Crystal & Space group & Theory & Electrons per atom (filled shells, Pt 5d) & Band centre from the Fermi level (filled shells, Pt 5d) [eV] & Electrons per atom (filled shells, B 2p) & Band centre from the Fermi level (filled shells, B 2p) [eV] \\
\hline
SrCa2Pt7B2 & R-3m & r2SCAN meta-GGA & 9.0 & -3.60 & 2.6 & -5.22 \\